{"compound": "perovskite SrTiO3 with 1 Sr replaced by Ba in a supercell of 4 formula units", "system": "(001) film clamped to the lattice of SrRuO3, space group Pm, pseudocubic axes a ≤ b, single domain at 0 K and fixed strain", "method": "LDA", "remark": "the same calculation in r2SCAN+rVV10 missed its lab check; for one orientation of the dopants; the cell is polar, so this may be a frozen ferroelectric's response; its symmetry isn't settled; omits the quantum motion that keeps real SrTiO3 non-polar", "lower bound on the mean static permittivity": 380, "zero-frequency dielectric constant for E ⊥ film plane": 158, "lower bound on the static permittivity along a": 490, "lower bound on the static permittivity along b": 490, "static permittivity ε_c": 158}
{"compound": "rutile TiO2 with 1 Gd for Ti and 1 Ta for Ti in 8 formula units", "system": "lowest arrangement found, stress-free, space group Cm, the ideal rutile cell's axes a ≤ b, single domain at 0 K and fixed strain", "method": "GGA-PBEsol", "remark": "the same calculation in r2SCAN+rVV10 missed its lab check; a very soft mode makes the permittivity uncertain along one axis; the cell is polar, so this may be a frozen ferroelectric's response; its symmetry isn't settled; undoped rutile TiO2 comes out much too soft", "lower bound on the mean static permittivity": 99, "lower bound on the static permittivity along a": 100, "lower bound on the static permittivity along b": 100, "static permittivity ε_c": 93.7}
{"compound": "perovskite-phase SrTiO3", "system": "(001) film clamped to the lattice of SrRuO3, space group P1, pseudocubic axes a ≤ b, single domain at 0 K and fixed strain", "method": "LDA", "remark": "the same calculation in r2SCAN+rVV10 missed its lab check; a very soft mode makes the permittivity uncertain normal to the film; functionals disagree over twofold along one direction; functionals disagree on how polar it is; the cell is polar, so this may be a frozen ferroelectric's response; its symmetry isn't settled; omits the quantum motion that keeps real SrTiO3 non-polar", "lower bound on the mean static permittivity": 350, "zero-frequency dielectric constant for E ⊥ film plane": 481, "lower bound on the static permittivity along a": 340, "lower bound on the static permittivity along b": 320, "static permittivity ε_c": 481}
{"compound": "Zr-doped rutile TiO2 (4 Zr replacing Ti in 8 formula units)", "system": "one quasi-random cell, stress-free, space group Cm, the ideal rutile cell's axes a ≤ b, single domain at 0 K and fixed strain", "method": "r²SCAN+rVV10 with PBEsol's Born charges and ε∞", "remark": "this method missed its lab check; the cell is polar, so this may be a frozen ferroelectric's response; its symmetry isn't settled; undoped rutile TiO2 comes out much too soft", "lower bound on the mean static permittivity": 360, "lower bound on the static permittivity along a": 480, "lower bound on the static permittivity along b": 480, "static permittivity ε_c": 133}
{"compound": "rutile TiO2 with 2 Y for Ti and 1 O vacancy in 8 formula units", "system": "lowest arrangement found, (110) film at -2% biaxial strain, space group Cm, the ideal rutile cell's axes a ≤ b, single domain at 0 K and fixed strain", "method": "GGA-PBEsol", "remark": "the same calculation in r2SCAN+rVV10 missed its lab check; for one orientation of the dopants; the cell is polar, so this may be a frozen ferroelectric's response; its symmetry isn't settled; undoped rutile TiO2 comes out much too soft", "lower bound on the mean static permittivity": 31, "zero-frequency dielectric constant for E ⊥ film plane": 16.1, "total (electronic + ionic) dielectric constant along a": 30.6, "zero-frequency dielectric constant for E ∥ b": 23.0, "lower bound on the static permittivity along c": 42.0}